PET-MAD-S 1.6 (machine-learned potential) gives Ti3AlSi [Pm-3m, #221] a lowest Γ-point phonon frequency excluding acoustic modes (imaginary reported as negative) of -54.05 cm^-1.
DFT (PBEsol) predicts that TlNaPb2I6 [P4/mmm] has a lowest Γ-point phonon frequency excluding acoustic modes (imaginary reported as negative) of -77.03 cm^-1.
DFT (PBEsol) gives Ga (elemental gallium) [Cmce, #64] (+2% [010] uniaxial strain) a lowest Γ-point phonon frequency excluding acoustic modes (imaginary reported as negative) of 69.37 cm^-1.
rev-vdW-DF2 gives PtOS [P3m1] a lowest Γ-point phonon frequency excluding acoustic modes (imaginary reported as negative) of 352.9 cm^-1.
DFT (LDA) gives Mo2S2SeTe [P3m1, #156] (under biaxial strain of +1% in the (0001) plane) a lowest Γ-point phonon frequency excluding acoustic modes (imaginary reported as negative) of 28.69 cm^-1.
PET-MAD-S 1.6 (machine-learned potential) predicts that TaWSi4 [Cmmm, #65] (-2.25% [001] uniaxial strain) has a lowest Γ-point phonon frequency excluding acoustic modes (imaginary reported as negative) of 165.9 cm^-1.
GFN1-xTB (tight binding) gives MoSSe [P-6m2, #187] (under biaxial strain of +1% in the (0001) plane) (remark: doubtful: it relaxed to a cell whose proportions differ from the given one's by over 8%) a lowest Γ-point phonon frequency excluding acoustic modes (imaginary reported as negative) of 18.23 cm^-1.
PET-OMat-S (machine-learned potential) predicts that LiLaPbP2 [Pmmm, #47] has a lowest Γ-point phonon frequency excluding acoustic modes (imaginary reported as negative) of -38.70 cm^-1.
SevenNet-l3i5 (machine-learned potential) predicts that Pb2YNbO6 [Fm-3m] (on the lattice of Ba2YNbO6) has a lowest Γ-point phonon frequency excluding acoustic modes (imaginary reported as negative) of -179.8 cm^-1.
SevenNet-l3i5 (machine-learned potential) predicts that ordered Ta0.5Nb0.5C [P-6m2, #187] (under biaxial strain of +1.6% in the (0001) plane) has a lowest Γ-point phonon frequency excluding acoustic modes (imaginary reported as negative) of 141.0 cm^-1.
DFT (PBE) predicts that GaAlNP [R3m, #160] has a lowest Γ-point phonon frequency excluding acoustic modes (imaginary reported as negative) of 116.3 cm^-1.
DFT (LDA) gives MgZnO2 [P3m1] (remark: doubtful) a lowest Γ-point phonon frequency excluding acoustic modes (imaginary reported as negative) of 126.9 cm^-1.
DFT (r2SCAN) predicts that C15 ZrV2 [Fd-3m] has a lowest Γ-point phonon frequency excluding acoustic modes (imaginary reported as negative) of 42.60 cm^-1.
PBE+D4 predicts that Al2SeS [P-6m2] has a lowest Γ-point phonon frequency excluding acoustic modes (imaginary reported as negative) of 26.22 cm^-1 and a mean electronic dielectric constant ε_∞ of 6.431.
SevenNet-l3i5+D3(BJ) (machine-learned potential) predicts that HfTiBr8 [P2] has a lowest Γ-point phonon frequency excluding acoustic modes (imaginary reported as negative) of 26.13 cm^-1.
PET-MAD-S 1.6 (machine-learned potential) predicts that HfTiV2Si4 [Pmmm] has a lowest Γ-point phonon frequency excluding acoustic modes (imaginary reported as negative) of -69.66 cm^-1.
DFT (r2SCAN) gives 2H-gold (+5.4% [1-100]/[0001] shear strain) a lowest Γ-point phonon frequency excluding acoustic modes (imaginary reported as negative) of 29.69 cm^-1.
PBE+D3(BJ) gives WSSe [P-6m2, #187] (biaxially strained by -3% in the (0001) plane, cell otherwise fixed) a lowest Γ-point phonon frequency excluding acoustic modes (imaginary reported as negative) of 32.64 cm^-1, a mean electronic dielectric constant ε_∞ of 12.95 and a static refractive index n(0) averaged over directions of 3.599.
BLYP predicts that LaAuAl3 [I4mm, #107] has a lowest Γ-point phonon frequency excluding acoustic modes (imaginary reported as negative) of 68.89 cm^-1.
DFT (PBEsol) predicts that SnO2 (tin(IV) oxide) [P42/nmc, #137] has a lowest Γ-point phonon frequency excluding acoustic modes (imaginary reported as negative) of -30.47 cm^-1.
DFT (r2SCAN) predicts that a two-dimensional structure of WVS4 has a lowest Γ-point phonon frequency excluding acoustic modes (imaginary reported as negative) of 153.5 cm^-1.
DFT (LDA) predicts that InGaZnO4 (indium gallium zinc oxide) [R3m, #160] has a lowest Γ-point phonon frequency excluding acoustic modes (imaginary reported as negative) of 88.41 cm^-1.
MACE-MPA-0 (machine-learned potential) gives Li2TaPO6 [R3, #146] a lowest Γ-point phonon frequency excluding acoustic modes (imaginary reported as negative) of 185.2 cm^-1.
PET-OMat-S (machine-learned potential) gives Li2HgBi [F-43m, #216] a lowest Γ-point phonon frequency excluding acoustic modes (imaginary reported as negative) of 64.50 cm^-1.